formula; space group; system; theory; remark; result
orthorhombic CaGe2O5; -; Cr-on-Ge substitution (6-fold site), 1 in 8; r²SCAN; -; "total spin magnetic moment of the cell 2 μB; maximum site-projected spin moment 1.784 μB"
Pd5AgSe; No. 123; Mn-on-Pd substitution (12-fold site), 1 in 20; HSE06; -; "total spin magnetic moment of the cell 5.048 μB; maximum site-projected spin moment 4.580 μB"
scheelite-type BaMoO4; No. 88; Sn-on-Mo substitution, 1 in 8; r²SCAN; -; "total spin magnetic moment of the cell 2 μB; maximum site-projected spin moment 0.411 μB"
theta-Al2O3; No. 12; Nb-on-Al substitution (6-fold site), 1 in 12; PBEsol; -; total spin magnetic moment of the cell 2 μB
YAlO3; No. 62; W-on-Al substitution, 1 in 8; r²SCAN; -; total spin magnetic moment of the cell 3 μB
ScAl2B3N6; Cm; Sn substituting for Al (site 2 of 2), 1 in 6; r2SCAN+rVV10; -; "total spin magnetic moment of the cell 1 μB; maximum site-projected spin moment 0.231 μB"
Rb3ZnH5; No. 140; Sb-on-Zn substitution, 1 in 4; vdW-DF-C09; -; "total spin magnetic moment of the cell 1 μB; maximum site-projected spin moment 0.356 μB"
alpha-FeSO4; -; neutral missing Fe atom, 36-atom cell; LDA; -; "total spin magnetic moment of the cell 22 μB; maximum site-projected spin moment 3.738 μB"
MgCu2SiS2Se2; No. 5; N-on-S substitution, 1 in 8; LDA; doubtful; "total spin magnetic moment of the cell 0.000 μB; maximum site-projected spin moment 0.000 μB"
SiC; No. 156; Nb-on-Si substitution (site 3 of 5), 1 in 35; BEEF-vdW; -; "total spin magnetic moment of the cell 1.002 μB; maximum site-projected spin moment 0.570 μB"
GeGa4Se7; No. 7; Sb-on-Se substitution (site 2 of 7), 1 in 28; LDA; -; "total spin magnetic moment of the cell 0.999 μB; maximum site-projected spin moment 0.424 μB"
tetragonal SrTiO3; I4/mcm; Lu substituting for Ti, 1 in 8; vdW-DF; doubtful; "total spin magnetic moment of the cell 0.467 μB; maximum site-projected spin moment 0.028 μB"
K2NaMnCl6; No. 87; Sr-on-K substitution, 1 in 6; r²SCAN; -; "total spin magnetic moment of the cell 13 μB; maximum site-projected spin moment 4.359 μB"
RbSO2H; No. 12; Ra-on-Rb substitution (5-fold site), 1 in 8; optB86b-vdW; -; "total spin magnetic moment of the cell 1 μB; maximum site-projected spin moment 0.316 μB"
2H-ScCuO2; No. 194; Re-on-Sc substitution, 12.5% Re; PBEsol+SOC; doubtful: the moment doesn't fit the electron count, so bands are partly filled on this k-mesh; "total spin magnetic moment of the cell 1.778 μB; maximum site-projected spin moment 1.390 μB; largest single-atom μ_orb (magnitude) 0.164 μB"
Hf2PdAg3; No. 99; Cu-on-Pd substitution, 1 in 4; GAM; doubtful: a missing or small moment may come from starting with too little spin, or none; "total spin magnetic moment of the cell 0.002 μB; maximum site-projected spin moment 0.000 μB"
Na2CdSnCl6; No. 146; S-on-Cl substitution (site 1 of 2), 1 in 24; PBEsol; -; "total spin magnetic moment of the cell 1 μB; maximum site-projected spin moment 0.216 μB"
ZrSnS2Te2; P3m1; Fe substituting for Sn (next to 6 Te), 1 in 8; r2SCAN+rVV10; doubtful; total spin magnetic moment of the cell 3.064 μB
ScNiF5; No. 15; neutral missing F atom (3-fold site), 28-atom cell; r²SCAN; not the ground state; "total spin magnetic moment of the cell 7 μB; maximum site-projected spin moment 1.766 μB"
tetragonal SiS2; No. 122; Ir-on-Si substitution, 1 in 8; MVS; -; "total spin magnetic moment of the cell 1 μB; maximum site-projected spin moment 0.609 μB"
ordered Mg0.375Cd0.25Zn0.375O; No. 8; N-on-O substitution (site 4 of 8), 1 in 16; r²SCAN; -; "total spin magnetic moment of the cell 1 μB; maximum site-projected spin moment 0.620 μB"
KCuH2; No. 12; neutral missing H atom (site 1 of 2), 32-atom cell; r2SCAN+D3(BJ)-ATM; -; "total spin magnetic moment of the cell 1 μB; maximum site-projected spin moment 0.028 μB"
Hf2SnS3Se3; No. 156; In-on-Sn substitution, 1 in 4; rVV10; doubtful; "total spin magnetic moment of the cell 0.325 μB; maximum site-projected spin moment 0.046 μB"
zinc-blende ZnO; -; As-on-O substitution, 1 in 16; LDA; -; "total spin magnetic moment of the cell 0.994 μB; maximum site-projected spin moment 0.193 μB"